According to DFT-r2SCAN, the (101) surface of SmAuAl (Pnma) (ending in Sm2Au over Al) has a surface energy per unit area of 1.1 J/m^2.
At the DFT-r2SCAN level, the (101) facet of NdZnAsO (P4/nmm, tetragonal) (Nd termination above ZnO) shows a surface energy per unit area of 0.9 J/m^2.